Calculated properties

[LDA] hexagonal TiCrAs [P-62m], Al_As center (next to 6 Cr and 3 Ti), 1 in 9 (remark: doubtful: it includes the strain energy of another functional's geometry): energy of substitution = 1.92 eV